Simulation summary

| crystal | space group | case | theory | energy of formation [eV] |
|---|---|---|---|---|
| titania | P3121 | neutral hydrogen at an interstitial site (H_i), 27-atom simulation cell, O-rich chemical potentials | MACE-MPA-0 (machine-learned potential) | -0.3 |